tetragonal Au4AgCa5 in P4/mmm, no. 123 / r2SCAN / resistivity times mean free path along worst axis 10.1 ×10⁻¹⁶ Ω m²
BaMg2Au4Zn in R-3m / r2SCAN / electrons per atom (filled shells, Ba 5p) 6.0 / band centre from the Fermi level (filled shells, Ba 5p) -13.81 eV / electrons per atom (filled shells, Au 5d) 9.8 / band centre from the Fermi level (filled shells, Au 5d) -4.87 eV / electrons per atom (filled shells, Zn 3d) 10 / band centre from the Fermi level (filled shells, Zn 3d) -7.83 eV
Zr2Ni2SnSb in I-42d / r2SCAN / energy of formation -0.7 eV per atom
monoclinic CaP7 in P2_1/c, no. 14 / r2SCAN / energy of formation -0.4 eV per atom